At the HSE06 hybrid DFT level, the N_O–N_O pair in monoclinic InGaZnO4 (P2/m) (Ga and Zn ordered in rows, charge +1, spin 1/2, on the O site with 2 Ga and 2 Zn at a mean 1.99 Å and the O site with 2 Ga and 2 Zn at a mean 1.99 Å, about C2h symmetry, nucleus: Zn with 4 O at 1.97 to 2.25 Å and 1 N at 2.29 Å, 2.29 Å from the atom with the most spin, mean of 4 alike) (remark: the isotropic part lacks core polarization) shows a ⁶⁷Zn A-tensor principal value closest to zero of 15.8 MHz, a middle ⁶⁷Zn A-tensor principal value (ordered by magnitude) of 16.3 MHz and a ⁶⁷Zn A-tensor principal value (largest by magnitude) of 23.2 MHz.